When an O vacancy with 2 N in place of 2 O beside it near the interface of amorphous HfO2 on monolayer WS2 (z = 1.1 Å into amorphous HfO₂, with z = 0 at interface 1) is calculated with HSE06+D3(BJ) (remark: one site in one model), the net spin moment (charge state +1) is 1 μB and the largest Hirshfeld spin of one atom, on N (charge state +1) is 0.72 μB.
We ran rev-vdW-DF2 on r2SCAN+rVV10 geometries on one C atom on free-standing graphene with a four-atom hole (one C and its three neighbours) (at the landing position) (remark: bonds of the sheet break open) and found that its net spin moment is 1 μB.
When one N atom on a suspended h-BN monolayer with a six-atom vacancy formed by removing one ring (at the landing position) is calculated with r2SCAN+rVV10, the net spin moment is 1 μB.
We ran HSE06 hybrid DFT on an O vacancy with 2 N in place of 2 O beside it near the interface of HfO2 on Si(001) (0.3 Å inside the amorphous HfO₂ layer from interface 1, the top (001) Si face) (remark: one site in one model; its rebonding leaves an atom further out short of a bond) and found that its net spin moment (charge state -1) is 1 μB and its largest Hirshfeld spin of one atom, on Si (charge state -1) is 0.39 μB.
When In on Hf's site near the interface of amorphous HfO2 on amorphous InGaZnO4 (5.7 Å into the amorphous HfO2 from interface 1, at a site bonded to 7 O) is calculated with HSE06 hybrid DFT (remark: one site in one model), the net spin moment (charge state 0) is 1 μB, the length of the In atom's shortest bond, to O (charge state 0) is 2.026 Å, the intrinsic atomic orbital (IAO) charge of the In atom (charge state 0) is 1.15 e and the largest Hirshfeld spin of one atom, on O (charge state 0) is 0.64 μB.
When a germanium vacancy close to the interface between SiO₂ and Si₀.₅Ge₀.₅(001) strained to the Si lattice constant (distance into Si₀.₅Ge₀.₅ from interface 2: 4.9 Å, first coordination shell of 2 Ge and 2 Si) is calculated with HSE06 hybrid DFT (remark: one site in one model; the defect moves or rebonds away from this site), the net spin moment (charge state -2) is 0.00 μB and the shortest distance across the vacancy, Si-Ge (charge state -2) is 2.43 Å.
We ran HSE06 hybrid DFT on Ga vacancy near the pseudomorphic Al₀.₅Ga₀.₅N/GaN(0001) interface (d = 4.2 Å from interface 2 into GaN, (000-1) N-face of GaN abutting Al₀.₅Ga₀.₅N, NN: 4 N) (remark: one site in one model) and found that its net spin moment (charge state -3) is 0.00 μB and its shortest distance across the vacancy, N-N (charge state -3) is 3.49 Å.
We ran HSE06 hybrid DFT on interstitial O near the Al₂O₃/GaN(0001) interface (3.2 Å into the GaN from interface 1, the Ga face, (0001), of GaN against Al2O3, bonded to 4 Ga at charge +2, bonded to 2 Ga + 1 N at charge 0) (remark: one site in one model; the defect moves or rebonds away from this site) and found that its net spin moment (charge state +1) is 1 μB, its length of the O atom's shortest bond, to Ga (charge state +1) is 1.983 Å, its intrinsic atomic orbital (IAO) charge of the O atom (charge state +1) is -0.71 e and its largest Hirshfeld spin of one atom, on N (charge state +1) is 0.55 μB.
When N on O's site near the interface of amorphous Al2O3 on amorphous InGaZn4O7 (2.3 Å into the amorphous Al2O3 from interface 1, at a site bonded to 4 Al) is calculated with HSE06 hybrid DFT (remark: one site in one model), the net spin moment (charge state +5) is 0.00 μB, the length of the N atom's shortest bond, to O (charge state +5) is 1.216 Å and the intrinsic atomic orbital (IAO) charge of the N atom (charge state +5) is 0.40 e.
When a Si vacancy with added 4 H near the interface of SiO2 on the polar faces of 4H-SiC (0.7 Å from the SiO₂/4H-SiC(0001) Si-face interface (interface 1), on the 4H-SiC side) is calculated with HSE06 hybrid DFT (remark: one site in one model; its depth differs with its charge), the net spin moment (charge state +1) is 1 μB and the largest Hirshfeld spin of one atom, on C (charge state +1) is 0.54 μB.
When O_i near the a-HfO₂/a-InGa₃Zn₂O₈ interface (3.4 Å from interface 2 in a-HfO₂, coordinated by 2 Hf and 1 O in the +2 charge state and by 3 Hf in the -2 charge state) is calculated with HSE06 hybrid DFT (remark: one site in one model), the net spin moment (charge state +1) is 1 μB, the length of the O atom's shortest bond, to O (charge state +1) is 1.287 Å, the intrinsic atomic orbital (IAO) charge of the O atom (charge state +1) is -0.20 e and the largest Hirshfeld spin of one atom, on O (charge state +1) is 0.45 μB.
We ran HSE06 hybrid DFT on O_i near the a-Al₂O₃/a-SiO₂ interface (5.6 Å deep in a-SiO₂ from interface 1, 1 O + 1 Si bonded in charge state +1, 2 Si bonded in charge state -2) (remark: one site in one model) and found that its net spin moment (charge state -1) is 1 μB, its length of the O atom's shortest bond, to Si (charge state -1) is 1.660 Å, its intrinsic atomic orbital (IAO) charge of the O atom (charge state -1) is -0.56 e and its largest Hirshfeld spin of one atom, on O (charge state -1) is 0.83 μB.
We ran HSE06 hybrid DFT on a P-site vacancy close to the Al₂O₃/InP(001) interface (In-terminated substrate) (7.9 Å into the InP from interface 2, the lower cation-terminated (001) face of InP against Al2O3, at a site bonded to 4 In) (remark: one site in one model) and found that its net spin moment (charge state -1) is 0.00 μB and its shortest distance across the vacancy, In-In (charge state -1) is 3.08 Å.
When Sc adatom on free-standing monolayer 2H-MoSe₂ is calculated with HSE06 hybrid DFT (remark: the same atoms are lower as another defect; such sites, shapes and spins missed their lab check), the net spin moment (charge +2) is 1 μB, the distance from the Sc atom to its nearest neighbour, Se (charge +2) is 2.61 Å, the height of the Sc atom above the sheet's outer atomic plane (charge +2) is 1.74 Å, the Bader charge of the Sc atom (charge +2) is 1.48 e, the net spin moment (charge +1) is 2 μB and the distance from the Sc atom to its nearest neighbour, Se (charge +1) is 2.62 Å.
When O_i near the a-HfO₂/a-In₂O₃ interface (5.0 Å from interface 2 in a-In₂O₃, coordinated by 2 In and 1 O in the +2 charge state and by 3 In in the -2 charge state) is calculated with HSE06 hybrid DFT (remark: one site in one model; its depth differs with its charge), the net spin moment (charge state +2) is 0.00 μB, the length of the O atom's shortest bond, to O (charge state +2) is 1.415 Å and the intrinsic atomic orbital (IAO) charge of the O atom (charge state +2) is -0.41 e.
When N on O's site with added H near the interface of amorphous HfO2 on amorphous In3GaZn2O8 (6.4 Å into the amorphous In3GaZn2O8 from interface 1) is calculated with HSE06 hybrid DFT (remark: one site in one model; the passivant doesn't stay bonded at the defect; its depth differs with its charge), the net spin moment (charge state +6) is 0.00 μB.